Crystal & Space group & Theory & Refractive index at 589 nm (at 47° from c) & Refractive index at 589 nm (at 37° from b) & Refractive index at 589 nm (at 15° from a) \\
\hline
triclinic CsNpSiS4 & P-1 & r²SCAN+rVV10 shifted to the HSE06 gap & 2.16 & 2.21 & 2.28 \\